Compound & Symmetry & Method & Result & lab value \\
\hline
AgAlS$_{2}$ & R$\bar{3}$m & r2SCAN shifted to the HSE06 gap & n(E ⊥ c) at 589 nm 2.56; refractive index n$_{c}$ at 589 nm 2.78 & AgAlS2 (chalcopyrite, I-42d): refractive index = 2.3 \\
CsPrS$_{2}$ & P6$_{3}$/mmc & r2SCAN+rVV10 shifted to the HSE06 gap & n(E ⊥ c) at 589 nm 2.32; refractive index n$_{c}$ at 589 nm 2.22 & - \\
SrWN$_{3}$ & P1 & r2SCAN shifted to the HSE06 gap & n(589 nm) at 33° from c 2.63; index of refraction at 43° to the a-axis for a wavelength of 589 nm 3.11; index of refraction at 49° to the a-axis for a wavelength of 589 nm 3.28 & - \\
Cs$_{2}$Al$_{2}$O(PO$_{4}$)$_{2}$ & P$\bar{1}$ & r2SCAN shifted to the HSE06 gap & index of refraction at 13° to the a-axis for a wavelength of 589 nm 1.56; real part of the refractive index at 589 nm with the electric field 31° off the b axis 1.56; n(589 nm) at 45° from c 1.57 & - \\
ordered LaSe$_{1.75}$S$_{0.25}$ & P1 & r2SCAN+rVV10 shifted to the HSE06 gap & principal refractive index at 589 nm (axis nearly normal to the ab plane) 3.08; real part of the refractive index at 589 nm with the electric field 6° off the b axis 4.25; refractive index at 589 nm for light polarized almost perpendicular to the bc plane 4.67 & - \\
Cs2Fe2O(PO4)2 & P-1 & r2SCAN+U shifted to the HSE06 gap & index of refraction at 17° to the a-axis for a wavelength of 589 nm 1.67; n(589 nm) at 34° from c 1.68; real part of the refractive index at 589 nm with the electric field 27° off the b axis 1.76 & - \\
Li$_{2}$Pb$_{3}$PaS$_{6}$ & C2/m & r2SCAN shifted to the HSE06 gap & refractive index n$_{a}$ at 589 nm 2.66; refractive index along the b axis at 589 nm 2.67; n(589 nm, E ⊥ ab) 2.83 & - \\
TiCl2 & Pc & r2SCAN+U+rVV10 shifted to the HSE06 gap & n(589 nm) for E ⊥ bc 1.99; refractive index n$_{c}$ at 589 nm 2.62; refractive index along the b axis at 589 nm 2.74 & - \\
Li$_{2}$CaCeS$_{4}$ & P2/m & r2SCAN shifted to the HSE06 gap & index of refraction at 52° to the a-axis for a wavelength of 589 nm 2.49; refractive index along the b axis at 589 nm 2.64; n(589 nm) at 32° from c 2.74 & - \\
ordered Hf$_{0.5}$Ti$_{0.5}$Se$_{2}$ & P2/m & r2SCAN+rVV10 shifted to the HSE06 gap & refractive index at 589 nm for light polarized almost perpendicular to the bc plane 3.02; n(589 nm) at 4° from c 4.27; refractive index along the b axis at 589 nm 4.49 & - \\
LaHf$_{2}$F$_{11}$ & Ibam & r2SCAN shifted to the HSE06 gap & refractive index n$_{a}$ at 589 nm 1.49; refractive index along the b axis at 589 nm 1.50; refractive index n$_{c}$ at 589 nm 1.49 & - \\
Pr$_{2}$TeS$_{2}$ & P$\bar{3}$m1 & r2SCAN+rVV10 shifted to the HSE06 gap & n(E ⊥ c) at 589 nm 2.86; refractive index n$_{c}$ at 589 nm 2.79 & - \\
Cu$_{3}$(PO$_{4}$)$_{2}$ & P$\bar{1}$ & r2SCAN shifted to the HSE06 gap & real part of the refractive index at 589 nm with the electric field 43° off the b axis 1.78; n(589 nm) at 24° from c 1.87; index of refraction at 44° to the a-axis for a wavelength of 589 nm 2.02 & - \\
CsSn$_{2}$Br$_{5}$ & I4/mcm & r2SCAN+rVV10 shifted to the HSE06 gap & n(E ⊥ c) at 589 nm 2.35; refractive index n$_{c}$ at 589 nm 2.21 & - \\
YbAgF4 & I4/mcm & r2SCAN shifted to the HSE06 gap & n(E ⊥ c) at 589 nm 1.66; refractive index n$_{c}$ at 589 nm 1.78 & - \\
Ca$_{3}$ReO$_{6}$ & P2$_{1}$/c & r2SCAN shifted to the HSE06 gap & n(589 nm) at 49° from c 0.75; refractive index along the b axis at 589 nm 0.90; index of refraction at 15° to the a-axis for a wavelength of 589 nm 1.27 & - \\
AlRhF$_{6}$ & R$\bar{3}$ & r2SCAN shifted to the HSE06 gap & n(E ⊥ c) at 589 nm 1.62; refractive index n$_{c}$ at 589 nm 1.64 & - \\
BaMnSi$_{2}$S$_{6}$ & C2/c & r2SCAN shifted to the HSE06 gap & n(589 nm) at 9° from c 2.36; refractive index at 589 nm for light polarized almost perpendicular to the bc plane 2.41; refractive index along the b axis at 589 nm 2.43 & - \\
monoclinic Na2Ca3US6 & C2/m & r2SCAN shifted to the HSE06 gap & real part of the refractive index at 589 nm with the electric field 10° off the b axis 2.13; index of refraction at 15° to the a-axis for a wavelength of 589 nm 2.13; n(589 nm) at 8° from c 2.18 & - \\
C$_{6}$H$_{4}$CuN$_{5}$ & P$\bar{1}$ & r2SCAN+rVV10 shifted to the HSE06 gap & n(589 nm) at 35° from c 1.71; index of refraction at 31° to the a-axis for a wavelength of 589 nm 2.16; real part of the refractive index at 589 nm with the electric field 54° off the b axis 2.29 & - \\
PbH$_{4}$Se & Cmcm & r2SCAN shifted to the HSE06 gap + spin-orbit coupling & refractive index n$_{a}$ at 589 nm 4.30; refractive index along the b axis at 589 nm 2.32; refractive index n$_{c}$ at 589 nm 2.77 & - \\
Zr2FePtBi2 & I-42d & r2SCAN shifted to the HSE06 gap & n(E ⊥ c) at 589 nm 6.56; refractive index n$_{c}$ at 589 nm 5.94 & - \\
Tl$_{2}$SrP$_{2}$O$_{6}$ & C2/m & r2SCAN shifted to the HSE06 gap & n(589 nm) at 8° from c 1.94; refractive index along the b axis at 589 nm 1.95; refractive index at 589 nm for light polarized almost perpendicular to the bc plane 1.97 & - \\
Cu$_{2}$FeOCl$_{2}$ & Cmc2$_{1}$ & r2SCAN+U shifted to the HSE06 gap & refractive index n$_{a}$ at 589 nm 2.12; refractive index along the b axis at 589 nm 2.17; refractive index n$_{c}$ at 589 nm 2.16 & - \\
K6U5O15(AsO4)2 & P21/c & r2SCAN shifted to the HSE06 gap + spin-orbit coupling & refractive index n$_{c}$ at 589 nm 1.83; refractive index along the b axis at 589 nm 1.88; n(589 nm) for E ⊥ bc 1.88 & - \\
GdYZn2As2O2 & P4mm & r2SCAN shifted to the HSE06 gap & n(E ⊥ c) at 589 nm 3.52; refractive index n$_{c}$ at 589 nm 3.18 & - \\
inverse spinel Zn$_{2}$SnO$_{4}$ & Imma & r2SCAN shifted to the HSE06 gap & refractive index n$_{a}$ at 589 nm 1.95; refractive index along the b axis at 589 nm 1.98; refractive index n$_{c}$ at 589 nm 1.98 & Zn2SnO4 (Fd-3m): refractive index = 2 \\
NaMo$_{6}$Br$_{13}$ & P$\bar{1}$ & r2SCAN+U+rVV10 shifted to the HSE06 gap & n(589 nm) at 34° from c 2.65; real part of the refractive index at 589 nm with the electric field 19° off the b axis 2.66; index of refraction at 53° to the a-axis for a wavelength of 589 nm 2.71 & - \\
C$_{12}$H$_{16}$CdN$_{2}$O$_{10}$ & P$\bar{1}$ & r2SCAN+rVV10 shifted to the HSE06 gap & real part of the refractive index at 589 nm with the electric field 24° off the b axis 1.53; n(589 nm) at 18° from c 1.89; index of refraction at 19° to the a-axis for a wavelength of 589 nm 1.93 & - \\
Mg2SnNb2O8 & C2/c & r2SCAN shifted to the HSE06 gap & refractive index along the b axis at 589 nm 2.23; n(589 nm) at 14° from c 2.28; index of refraction at 16° to the a-axis for a wavelength of 589 nm 2.39 & - \\
Tl$_{2}$AgNp$_{3}$O$_{12}$ & R$\bar{3}$m & r2SCAN shifted to the HSE06 gap & n(E ⊥ c) at 589 nm 2.54; refractive index n$_{c}$ at 589 nm 2.40 & - \\
Na$_{2}$Co(PO$_{4}$)F & Pbcn & r2SCAN+U shifted to the HSE06 gap & refractive index n$_{a}$ at 589 nm 1.59; refractive index along the b axis at 589 nm 1.59; refractive index n$_{c}$ at 589 nm 1.60 & - \\